Computed values

1. alpha-quartz silicon dioxide, nearest-neighbor C_Si–v_O pair, μ_tot(q = +1) = 1 μB, μ_tot(q = 0) = 0 μB, q = +1 in a metastable atomic configuration: DD-r²SCAN (remark: one charge is never the lowest (negative U); one vibration describes it poorly; such barriers missed their lab check, and real ones can be far lower) ΔEb for h⁺ capture (Marcus), initial charge state 0 0.17 eV
2. RuTi in Pm-3m, Pd migration by the vacancy mechanism, on Ti's site, paired with a vacancy of Ti: r2SCAN Bader charge on Pd at the saddle point -0.56 e, μ(Pd) at the transition state 0 Bohr magnetons, defect relaxation volume in the saddle-point configuration -0.7 Å3, shortest Pd–Ru separation in the transition-state geometry 2.71 Å, shortest Pd–Ti separation in the transition-state geometry 2.92 Å
3. amorphous In-Ga-Zn-O (In:Ga:Zn = 1:2:1), Ga atom (with a share of the trapped electrons; neighbours O at 1.85, 1.85 and 1.95 Å; nearest metal In at 2.71 Å; 2.54 Å from the defect) at an O vacancy holding one H (charge -1; as H on metal; the missing O was bonded to 1 In and 2 Ga; nearest metals Ga at 1.9 Å, In at 2.0 Å, Ga at 2.5 Å, Zn at 2.7 Å and In at 3.1 Å): HSE06 on r²SCAN geometries (remark: such values missed their lab check; a learned potential made the glass; metals trap two of the electrons, and in HSE06 such forms are almost never as stable as charge +1; includes a lasting rearrangement of the glass; the sign means little, as η is near 1) NQCC C_Q for Ga-71 12.1 MHz, quadrupole asymmetry parameter η 0.87
4. oxygen vacancy in amorphous In–Mg–O (In:Mg = 5:1), Fermi energy at EC, chemical potential set by ½O₂: HISS (remark: a learned potential made the glass; not checked against measurements) site-to-site variation (standard deviation) of ΔHf for the defect with charge +2 0.84 eV
5. clean aluminum (111) surface, ordered monolayer of the phosphonic acid C6H2F5O3P (R-PO(OH)2 → RPO3H* + ½ H2, R = pentafluorophenyl), grafting density 4.15 molecules/nm², 2 per simulation cell: optB88-vdW on rev-vdW-DF2 geometries (remark: this kind of calculation missed its lab check; such changes were mostly too negative; noisy by about 0.05 eV; a thicker slab binds a little more weakly) overlayer-induced change in work function ΔW -0.17 eV
6. the reaction AlH(CH3)2* → Al(CH3)2* + H* on Al/Sc-terminated Al3Sc(111) precovered with 2.5 acac per nm², 2.03 nm² cell, acac: acetylacetonate: RPBE//rev-vdW-DF2 (remark: the layer rearranges into a higher form than its reference, and a lower one may exist; the top lies below the separated reactants or products) activation barrier relative to the adsorbed reactant -0.37 eV, Ea,rev (from separately adsorbed products) 0.30 eV, ETS relative to the gas-phase reactant -1.03 eV
7. boron nitride (BN) in #216, Si_B, charge 0, spin 1/2, about C3v symmetry, nucleus: B with 4 N at 1.54 to 1.57 Å, 2.61 Å from the atom with the most spin, mean of 6 alike: HSE06 (remark: this charge is never the stable one; the cell is far too small for this state) ¹¹B quadrupolar coupling constant CQ 0.51 MHz, η 0.77, Voronoi spin population of the atom 0.010 electrons, p contribution to the site's PAW-sphere spin magnetisation 0.003 electrons
8. gaseous Sc(SMe)3, name: tris(methanethiolato)scandium: binary-encounter-Bethe (BEB) theory on Hartree-Fock orbitals with an ωB97M-V threshold (remark: not checked against measurements) σ_ion (total, electron impact, 70 eV) 23.8 Å², σ_ion (total, electron impact, 100 eV) 22.5 Å², σ_ion (total, electron impact, 200 eV) 17.1 Å², σ_ion (total, electron impact, 500 eV) 9.74 Å², σ_ion (total, electron impact, 1000 eV) 5.83 Å²
9. GaN(0001):OH/H₂O (3:1 over the surface Ga atoms), reaction O-H* + SiH3(NiPr2) → O-SiH3* + HNiPr2 (first ligand exchange), A = 1.05 nm² per surface cell: ωB97M-V//r²SCAN+rVV10 (remark: not checked against measurements; other bonds change too; the polar slab has an unscreened field) reaction energy from separated reactants to separated products -0.58 eV, reaction energy ΔE, separated reactants → adsorbed products (before desorption) -1.09 eV, energy of desorption of the gaseous product 0.51 eV
10. reaction cyclo[CCCHCHCH]* → CCHCHCHC* on Al/Cu-terminated θ-CuAl2(101): RPBE//rev-vdW-DF2 (remark: not checked against measurements) ΔEr (each adsorbed species calculated separately) 1.12 eV
11. hydroxyl-covered α-Al₂O₃(0001) surface bearing 15.3 bridging OH groups nm⁻², reaction O-H* + (O)2AlEt* → (O)3Al* + C2H6 (later ligand exchange; following O-H* + AlEt3 → O-AlEt2* + C2H6 and then O-H* + O-AlEt2* → (O)2AlEt* + C2H6; the grafted Al is bonded to two O and one OH of the surface), A = 1.37 nm² per surface cell: HSE06-D3(BJ)//r²SCAN+rVV10 (remark: not checked against measurements) reaction energy to the separated products -0.06 eV, reaction energy to the adsorbed products, before desorption -0.35 eV, energy of desorption of the gaseous product 0.29 eV
12. wurtzite aluminum nitride in #186, nearest-neighbor Hf_Al–Ti_Al pair, charge +1, spin 1/2, about Cs symmetry, nucleus: N with 3 Al at 1.88 to 1.93 Å, 1 Ti at 2.04 Å and 1 Hf at 2.90 Å, 2.04 Å from the atom with the most spin: HSE06 ¹⁴N A-tensor eigenvalue of smallest magnitude 1.36 MHz, ¹⁴N HFC principal value Aii (second largest in magnitude) -4.22 MHz, ¹⁴N HFC tensor principal value of greatest magnitude -4.45 MHz, core spin-polarisation contribution to the ¹⁴N Fermi contact term -0.95 MHz
13. V_O defect in the interface region of a-HfO₂ on a-InGa₃Zn₂O₈, d_int = 2.0 Å (in a-HfO₂, from interface #1): TASK (remark: one site in one model; one charge is only metastable; includes a wider rearrangement of the stack; a lower structure may be missing; the same calculation in HSE06 missed its lab check) (+2/+1) charge transition level above the VBM of amorphous InGa₃Zn₂O₈ 5.76 eV, (+2/0) charge transition level above the VBM of amorphous InGa₃Zn₂O₈ 4.57 eV
14. clean In₀.₅Ga₀.₅As(110) surface, C atom (bonded to 3 H and Si; one of 2 alike) of intact adsorbed SiMe2(NMe2)2, θ = 0.69 nm⁻²: HSE06 ΔSCF on r²SCAN+rVV10 geometries (remark: its lab check passed, but had no case like this; the alloy is an ordered stand-in) C 1s binding energy (referenced to the vacuum level of the adsorbate-free surface, calibrated to one measured line) 289.45 eV
15. OH-terminated amorphous HfO₂ (6.7 OH nm⁻²), Hf atom (in C7H12HfNO; bonded to N, O and 5 C, and to 2 O of the surface) of the adsorbed product of the step O-Hf(C5H5)(NMe2)2* + H2O → O-Hf(C5H5)(NMe2)(OH)* + HNMe2 (earlier: HfCp(NMe2)3 binds at O-H and loses NMe2 as HNMe2), θ = 0.84 nm⁻²: PBEsol ΔSCF on r²SCAN+rVV10 geometries (remark: its lab check passed, but had no case like this; one small patch, and a learned potential made the glass; the product may have lower forms; less sure for a transition metal in a compound) Hf 4f7/2 chemical shift referenced to the substrate's own Hf 4f7/2 line -0.11 eV
16. zinc blende aluminum arsenide in #216, Mn_Al, charge-state-specific ground-state geometry: HSE06 (remark: not checked against measurements) formation energy relative to the unstrained crystal at -1.5% hydrostatic volume strain, defect charge 0 29 meV, formation energy relative to the unstrained crystal at +1.5% hydrostatic volume strain, defect charge 0 -30 meV, strain-induced change in formation energy of the defect in charge state 0, most favourable orientation, (001) biaxial strain of -2% -46 meV, strain-induced change in formation energy of the defect in charge state 0, most favourable orientation, (001) biaxial strain of +2% -158 meV, ΔE_form (-1% strain, uniaxial stress ∥ [110], q = 0, most stable orientation) -43 meV, ΔE_form (+1% strain, uniaxial stress ∥ [110], q = 0, most stable orientation) -35 meV